DFT results

| formula | system | functional | remark | result |
|---|---|---|---|---|
| OH-terminated α-cristobalite SiO2(101) with 4.9 single Si-OH groups per nm² | band of the O-H stretch of OH bonded to B (one mode per cell) at the reacting site after the step B-O-H* + Hf(NMe2)4 → B-O-Hf(NMe2)3* + HNMe2 (earlier: BCl3 binds at O-H and loses Cl as HCl, then H2O replaces the grafted group's Cl with OH, releasing HCl (twice)), 1.6 nm² cell | r2SCAN+rVV10 | the product may have lower forms | average interatomic distance in the bonds that stretch 0.962 angstrom; bond-projected interatomic force constant in Cartesian coordinates 49.1 eV/Å² |
| uncovered GaN(10-10) | band of the symmetric Ga-N stretch of N bonded to three Ga and Hf (mixed with the skeletal bend at Ga bonded to four N; 2 modes per cell) at the reacting site after the step Hf(NMe2)4 → Hf(NMe2)3* + NMe2*, 1.0 nm² cell | r2SCAN+rVV10 | the product may have lower forms | average interatomic distance in the bonds that stretch 2.002 angstrom; bond-projected interatomic force constant in Cartesian coordinates 5.6 eV/Å²; participation of the named motion in the band 39 % |
| InGaZnO4 (amorphous, surface OH: 6.9 nm⁻²) | band of the Ga-O stretch of OH bonded to Ga (the lower in wavenumber of 2 such; one mode per cell) at the reacting site before the step O-ZrCl3* + H2O → O-ZrCl2(OH)* + HCl (earlier: ZrCl4 binds at O-H and loses Cl as HCl), 1.2 nm² cell | r2SCAN+rVV10 | one small patch, and a learned potential made the glass; other bonds also changed, which the equation doesn't show | average interatomic distance in the bonds that stretch 1.815 angstrom; bond-projected interatomic force constant in Cartesian coordinates 17.2 eV/Å² |
| β-Si3N4(0001) with 6.0 NH2 and 6.0 NH per nm² | band of the Hf-N stretch of NH2 bonded to Hf (one mode per cell) at the reacting site before the step N-Hf(NH2)(NEtMe)2* + NH3 → N-Hf(NH2)2(NEtMe)* + HNEtMe (earlier: Hf(NEtMe)4 binds at N-H and loses NEtMe as HNEtMe, then NH3 replaces the grafted group's NEtMe with NH2, releasing HNEtMe), 1.5 nm² cell | rev-vdW-DF2 | - | average interatomic distance in the bonds that stretch 2.111 angstrom |
| clean Ru(0001) | band of the Ta-Cl stretch of Cl bonded to Ta (one mode per cell) at the reacting site after the step TaCl5 → TaCl4* + Cl*, 1.0 nm² cell | GGA-PBEsol | the product may have lower forms | average interatomic distance in the bonds that stretch 2.291 angstrom |
| Si(100)-(2×1):H with one H bonded to each Si of every dimer | band of the symmetric N-C stretch of CH2 bonded to C and N (mixed with the antisymmetric Hf-N stretch of N bonded to two C and Hf; skeletal bend at N bonded to two C and Hf; the lower in wavenumber of 2 such; one mode per cell) at the reacting site after the step Si-H* + Hf(NEt2)4 → Si-Hf(NEt2)3* + HNEt2, 1.2 nm² cell | rev-vdW-DF2 | the product may have lower forms | average interatomic distance in the bonds that stretch 1.458 angstrom |
| Mo(110)-(2×1)-O with O in threefold hollows at half-monolayer coverage | band of the antisymmetric Mo-N stretch of NH bonded to two Mo and N (mixed with the skeletal bend at NH bonded to two Mo and N; one mode per cell) at the reacting site after the step N2H4 → NHNH2* + H* (N2H4 dissociates at a bond to H), 1.1 nm² cell | GGA-PBEsol | the product may have lower forms | average interatomic distance in the bonds that stretch 2.130 angstrom |
| bare Rh(111) | band of the C-C stretch of CH bonded to two C and Rh (mixed with the bend of CH bonded to two C and Rh; the highest in wavenumber of 3 such; 2 modes per cell) at the reacting site after the step RuCp2 → Ru(C5H5)* + C5H5*, 1.0 nm² cell | rev-vdW-DF2 | the product may have lower forms | average interatomic distance in the bonds that stretch 1.464 angstrom |
| Ge(100)-(2×1), with one H on each dimer atom | band of the C-H stretch of CH2 bonded to C and N (the lower in wavenumber of 2 such; one mode per cell) at the reacting site after the step Ge-H* + Hf(NEtMe)4 → Ge-NEtMe* + HfH(NEtMe)3, 1.3 nm² cell | GGA-PBEsol | the product may have lower forms | average interatomic distance in the bonds that stretch 1.118 angstrom |
| hydroxylated monoclinic HfO2(-111), with 2.3 terminal OH and 2.3 bridging OH per nm² | band of the O-H stretch of hydrogen-bonded OH bonded to two Hf (the lower in wavenumber of 2 such; one mode per cell) at the reacting site after the step O-H* + MoOCl4 → O-MoOCl3* + HCl, 1.3 nm² cell | rev-vdW-DF2 | other bonds also changed, which the equation doesn't show; the product may have lower forms | average interatomic distance in the bonds that stretch 0.994 angstrom |
| clean W(110) | band of the C-C stretch of CH bonded to two C and W (mixed with the bend of CH bonded to two C and W; bend of CH bonded to two C and two W; the 3rd highest in wavenumber of 3 such; one mode per cell) at the reacting site after the step aniline → NHPh* + H* (aniline dissociates at a bond to H), 1.1 nm² cell | rev-vdW-DF2 | the product may have lower forms | average interatomic distance in the bonds that stretch 1.456 angstrom |
| bare Ir(111) | band of the antisymmetric C-H stretch of CH3 bonded to Ir (2 modes per cell) at the reacting site after the step Pt(MeCp)Me3 → Pt(MeCp)Me2* + Me*, 1.0 nm² cell | rev-vdW-DF2 | other bonds also changed, which the equation doesn't show; the product may have lower forms | average interatomic distance in the bonds that stretch 1.102 angstrom |